1. Hf2 Si1 in I4/mcm, No. 140, random distribution of hafnium vacancies, 9% of Hf sites, equivalent to 6.2 per 100 total lattice sites: PBEsol (remark: not fully relaxed) typical Si–Si nearest-neighbor distance 2.55 angstrom, typical interatomic distance from silicon to the closest hafnium atom 2.72 angstrom, typical Hf–Hf nearest-neighbor distance 2.91 angstrom
2. gas-phase ion-pair formation e⁻ + SiCpMe3 → SiMe3⁺ + Cp⁻ + e⁻: CCSD(T)//ωB97X-D3(BJ) (remark: not checked against measurements) minimum energy thermochemically required for the reaction at 0 K 7.74 eV
3. O2 Ti1 in P42/mnm, No. 136, rutile structure, shear on the (001) plane in the [010] direction, remaining stresses relaxed to zero: r2SCAN (remark: past the first instability in r2SCAN) lowest Christoffel eigenvalue ρv² over all propagation directions at 3.5% shear strain 45.6 GPa, lowest Christoffel eigenvalue ρv² over all propagation directions at 7% shear strain 45.3 GPa, lowest Christoffel eigenvalue ρv² over all propagation directions at 14% shear strain 47.6 GPa, lowest Christoffel eigenvalue ρv² over all propagation directions at 21% shear strain 51.9 GPa, lowest Christoffel eigenvalue ρv² over all propagation directions at 31.5% shear strain 6.4 GPa
4. SiHI2 adsorbed on Ru/Si-terminated CsCl-type RuSi(110) precovered with 3.1 PF3 per nm², lateral cell area: 0.97 nm²: rev-vdW-DF2 Bader charge on the adsorbate (net) 0.13 e, change in surface work function after adsorption -0.05 eV, highest adsorbate normal-mode frequency (harmonic approximation) 2140 cm-1
5. Mn at the coincidence interface of Ir(111) with N-terminated TiN(111), one solute atom per 1.02 nm², matched at 16:13 surface cells, rotated by 13.9°, TiN strained by 0.8% and 0.8%: r2SCAN (remark: this method missed its lab check; an idealized interface, with no sites tried inside the TiN) ΔW_sep per solute atom (Rice-Wang), solute on the Ir fracture surface, negative for embrittlement -0.77 eV, change in work of separation per unit area (solute on the Ir fracture surface) -0.12 J/m^2
6. Al1 C1 Ti2 in P63/mmc, No. 194, Y diffusing by the vacancy mechanism, Al-site substitutional–vacancy pair, vacancy also on the Al site: r2SCAN (remark: this method missed its lab check; diffusion in real samples may be far faster) activation energy of diffusion with equilibrium vacancies, referenced to bulk Al 3.85 eV
7. the reaction Al(CH3CH(CH2)CH3)Cl2* → Al(CH3CH(CH2)CH3)Cl* + Cl* on Al-terminated D023-ZrAl3(110): harmonic transition-state theory on RPBE//rev-vdW-DF2 lg(k_fwd/s⁻¹) at 200 °C 12.1, lg(k_fwd/s⁻¹) at 300 °C 12.2, lg(k_fwd/s⁻¹) at 400 °C 12.3, lg(k_rev/s⁻¹) at 300 °C, site-normalised, unit coverages 10.3, base-10 logarithm of the reactive sticking coefficient at 300 °C 0.0
8. otherwise bare GaN(10-10) surface with one Sc in the nearest same-type top site not bonded to the site, reaction CH3* + H* → CH4(g) (recombinative desorption) at two bonded surface atoms (Ga-CH3 and N-H), lateral cell area of 1.32 nm²: transition-state theory on rev-vdW-DF2//r2SCAN+rVV10 (remark: r2SCAN+rVV10 missed its lab check on barriers) log10 of the rate constant in s⁻¹ at 700 °C 1.5, log10 of the rate constant in s⁻¹ at 900 °C 3.5, log10 of the rate constant in s⁻¹ at 1100 °C 5.0
9. the gas-phase ligand exchange WH3(O)F + BH3 → WH4(O) + BH2F: ωB97M-V//ωB97X-D3(BJ) (remark: not checked against measurements) heat of reaction ΔH at 298 K 47.1 kJ/mol, Gibbs free energy of reaction at 100 °C and 1 bar 40.4 kJ/mol, Gibbs free energy of reaction at 200 °C and 1 bar 38.8 kJ/mol, Gibbs free energy of reaction at 300 °C and 1 bar 37.2 kJ/mol, Gibbs free energy of reaction at 400 °C and 1 bar 35.6 kJ/mol
10. gaseous GaCl(NEtMe), name: chloro(ethylmethylamido)gallium: binary-encounter-Bethe (BEB) theory on G0W0 levels//ωB97X-D3(BJ) (remark: not checked against measurements) total electron impact ionisation cross-section at 10 eV 0.364 Å², total electron impact ionisation cross-section at 12 eV 1.01 Å², total electron impact ionisation cross-section at 15 eV 3.01 Å², total electron impact ionisation cross-section at 20 eV 7.05 Å², total electron impact ionisation cross-section at 30 eV 12.6 Å², total electron impact ionisation cross-section at 50 eV 17.0 Å²
11. wurtzite AlN, Ga_Al–C_N pair, q = +1, S = 1, approximate C1 symmetry: PBEsol on HSE06 geometries (remark: such values missed their lab check; not corrected for spin contamination; values under 150 MHz may be the supercell's) spin-spin contribution to the zero-field splitting D 10762 MHz, magnitude of the spin-spin contribution to the fine-structure parameter E 113 MHz
12. α-cristobalite SiO2(101) with 4.9 Q³ silanols/nm², C atom (in CHCuO2; bonded to H, 2 O and Cu) of the adsorbed product of the step O-Cu(hfac)* + HCOOH → O-Cu(O2CH)* + Hhfac (earlier: Cu(hfac)2 binds at O-H and loses hfac as Hhfac), adsorbed at an areal density of 0.61/nm²: PBEsol ΔSCF on r2SCAN+rVV10 geometries (remark: not checked against measurements; the product may have lower forms; less sure, as electrons probably drifted into a level that the hole pulls down) C 1s XPS chemical shift with respect to C bound to H and 2 O in gas-phase HCOOH -1.30 eV
13. Al3 Nb1 in I4/mmm, No. 139, Cl bound to the Al vacancy, lowest-energy Al site, Cl coordinated by 4 Nb and 8 Al, vacancy formation energy included, Cl referenced to Cl2 gas and Al to the pure element: r2SCAN (remark: not checked against measurements) dissolution energy neglecting zero-point vibrations 3.07 eV, E_sol (with ZPE) 3.08 eV
14. Al diffusion along the coincidence interface of Cu(111) with Ti(0001), matched at 4:3 surface cells, rotated by 30°, Ti strained by -0.6% and -0.6%: RPBE (remark: the same calculation in r2SCAN missed its lab check; an idealized interface; may depend on the cell's width) activation energy in the easiest direction minus the bulk value -0.29 eV, ΔQ + E_seg for the direction of lowest activation energy, with ΔQ = Q_gb − Q_bulk -0.33 eV
15. OH⁻(aq) with N(CH3)4⁺(aq) cleaving the Si-Si bond of Si(OH)-Si at a corner of a ten-atom silicon cluster capped with H modelling a (111) surface, 3 additional explicit water molecules, 1 M preassociated etchant, direct pathway without adduct formation: PBE0-D3(BJ)/SMD//B3LYP-D4 (remark: this method missed its lab check; a lower path may exist) activation free energy at 25 °C (largest rise from the reactants or any earlier minimum) 72.3 kJ/mol, base-10 logarithm of the per-bond Eyring rate in s⁻¹ at 25 °C and a pre-associated etchant concentration of 1 mol L⁻¹ 0.1
16. single lead adatom supported on monolayer PtS2 in the 1T phase: transition-state theory on rev-vdW-DF2 with r2SCAN+rVV10's prefactor (remark: the same calculation in r2SCAN+rVV10 missed its lab check on barriers; only a scale, as the barrier is under 3 kT) site-to-site jump frequency per path along the easiest direction at 25 °C 1.3e+11 s⁻¹, site-to-site jump frequency per path along the easiest direction at 100 °C 2.2e+11 s⁻¹, site-to-site jump frequency per path along the easiest direction at 250 °C 3.9e+11 s⁻¹, site-to-site jump frequency per path along the easiest direction at 400 °C 5.5e+11 s⁻¹